Computed values

At the optB86b-vdW, at 0 K, by one route level, Ge2BrCl3 (P3m1) shows a spontaneous polarisation of 0.1 μC/cm2. According to r2SCAN+D4, at 0 K, by one route, tetragonal WSCl4 (I4, no. 79) has a spontaneous polarisation of 56.7 μC/cm2. At the r2SCAN+rVV10, at 0 K, by one route level, triclinic NbBr5 (P-1, no. 2) shows a spontaneous polarisation of 0.0 μC/cm2. At the r2SCAN, at 0 K, by one route level, KPbF3 (R3c) shows a spontaneous polarisation of 4.4 μC/cm2. At the r2SCAN+rVV10, at 0 K, by one route level, monoclinic Al4CrO5(OH)5 (Cm, no. 8) shows a spontaneous polarisation of 37.3 μC/cm2. At the r2SCAN+rVV10, at 0 K, by one route level, AlO(OH) (Cmc21) shows a spontaneous polarisation of 24.5 μC/cm2. According to r2SCAN+rVV10, at 0 K, by one route, orthorhombic TlCaBr2Cl (Amm2, no. 38) has a spontaneous polarisation of 16.0 μC/cm2. As measured, Sr2Nb2O7 (Cmc21) has a spontaneous polarisation of 9 μC/cm² (298 K). At the r2SCAN, at 0 K, by one route level, Sr2Nb2O7 (Cmc21) shows a spontaneous polarisation of 28.2 μC/cm2. At the r2SCAN+rVV10, at 0 K, by one route level, orthorhombic Pb3Ti2O7 (Pmmn, no. 59) shows a spontaneous polarisation of 0.0 μC/cm2. At the r2SCAN+U, at 0 K, by one route level, elpasolite Rb2KFeF6 shows a spontaneous polarisation of 0.0 μC/cm2. According to r2SCAN+rVV10, at 0 K, by one route, orthorhombic H2O (Pca21, no. 29) has a spontaneous polarisation of 39.9 μC/cm2. At the r2SCAN+rVV10, at 0 K, by one route level, monoclinic NbOI3 (C2, no. 5) shows a spontaneous polarisation of 16.4 μC/cm2. At the r2SCAN+U, at 0 K, by one route level, FeAlO3 (R3c) shows a spontaneous polarisation of 99.4 μC/cm2. At the r2SCAN+rVV10, at 0 K, by one route level, orthorhombic CaSn2F6 (Fmm2, no. 42) shows a spontaneous polarisation of 59.3 μC/cm2. According to r2SCAN+rVV10, at 0 K, by one route, hexagonal Rb4Be3P3Br (P-6m2, no. 187) has a spontaneous polarisation of 0.0 μC/cm2. According to r2SCAN, at 0 K, by one route, rhombohedral CsPbF3 (R3c, no. 161) has a spontaneous polarisation of 2.1 μC/cm2. According to vdW-DF-cx, at 0 K, by one route, BiClF2 (R3m) has a spontaneous polarisation of 16.2 μC/cm2. At the r2SCAN+rVV10, at 0 K, by one route level, Cs2SnS3 (Cmcm) shows a spontaneous polarisation of 0.0 μC/cm2. At the r2SCAN, at 0 K, by one route level, SrNb2O6 (R3) shows a spontaneous polarisation of 44.0 μC/cm2. At the r2SCAN+rVV10, at 0 K, by one route level, orthorhombic TlCaCl3 (Pnma, no. 62) shows a spontaneous polarisation of 0.0 μC/cm2. According to r2SCAN+rVV10, at 0 K, by one route, orthorhombic CdSnF4 (Aem2, no. 39) has a spontaneous polarisation of 43.9 μC/cm2. According to r2SCAN+rVV10, at 0 K, by one route, orthorhombic Ag2InS2Cl (Cmc21, no. 36) has a spontaneous polarisation of 45.9 μC/cm2. At the r2SCAN+rVV10, at 0 K, by one route level, KNbOBr4 (C2) shows a spontaneous polarisation of 18.7 μC/cm2. At the r2SCAN, at 0 K, by one route level, rhombohedral Li2TaVO6 (R3, no. 146) shows a spontaneous polarisation of 101.1 μC/cm2. At the r2SCAN+rVV10, at 0 K, by one route level, trigonal PbGeTeO6 (P312, no. 149) shows a spontaneous polarisation of 0.0 μC/cm2. At the r2SCAN+rVV10, at 0 K, by one route level, monoclinic PbCl4 (C2/c, no. 15) shows a spontaneous polarisation of 0.0 μC/cm2. According to r2SCAN, at 0 K, by one route, monoclinic ordered Hg0.5Cd1.5PI (P21, no. 4) has a spontaneous polarisation of 5.4 μC/cm2. According to r2SCAN, at 0 K, by one route, triclinic GeF3 (P-1, no. 2) has a spontaneous polarisation of 0.0 μC/cm2. According to r2SCAN, at 0 K, by one route, NaLaGeSe4 (P21) has a spontaneous polarisation of 0.3 μC/cm2. According to r2SCAN+U, at 0 K, by one route, rhombohedral LiFeTi2O6 (R3, no. 146) has a spontaneous polarisation of 99.4 μC/cm2. Experiment gives CsGeCl3 (R3m) a spontaneous polarisation of 15 μC/cm² (perovskite, 298 K, may be a minimum value from hysteresis loops). At the r2SCAN+rVV10, at 0 K, by one route level, rhombohedral CsGeCl3 (R3m, no. 160) shows a spontaneous polarisation of 22.4 μC/cm2. At the rev-vdW-DF2, at 0 K, by one route level, trigonal Bi4SnTe7 (P-3m1, no. 164) shows a spontaneous polarisation of 0.0 μC/cm2.